We ran DFT-r2SCAN on Sc12Co6Ge (Im-3) and found that its net magnetization is 0.016 T and its spin polarisation at the Fermi level is 16 %.

We ran DFT-r2SCAN on Al2 B2 Ru3 (Cmmm, orthorhombic) and found that its optical dielectric constant (real part, 633 nm) is 4.3 and its Im(ε) at 633 nm is 17.

When orthorhombic Ca2Si is calculated with DFT-r2SCAN, the 3p orbital population per Si atom (occupied states) is 4.4 and the VBM-referenced center of mass of the occupied Si 3p partial DOS is -1.20 eV.

When Al1 Tb1 (Pbcm, orthorhombic) is calculated with DFT-r2SCAN, the width of the hyperbolic region is 0.00 eV and the average interband dielectric loss factor ε″ over the 800–2500 nm band is 42.

We ran r2SCAN+U on Fe4 Nb2 O9 (Cc, monoclinic) and found that its hole effective mass at 5 degrees from the crystallographic a direction is 14 m_e, its mh* (∥ b) is 19 m_e and its hole mass 5° off the ab-plane normal is 41 m_e.

When CoI2·2H2O (P-1, triclinic) is calculated with r2SCAN+U+rVV10, the spacing between the uppermost valence band and the next one of like spin is 0.51 eV.

When Cl8 Co2 K1 Mg1 (P-1, triclinic) is calculated with r2SCAN+U+rVV10, the effective mass of holes at 18° to the b-axis is 3.0 m_e, the hole effective mass at 8° from [01−1] is 11 m_e and the hole eff. mass (8° from bc-plane normal) is 16 m_e.

We ran DFT-r2SCAN on K2ZnSiO4 (Pca21) and found that its bulk modulus is 70 GPa.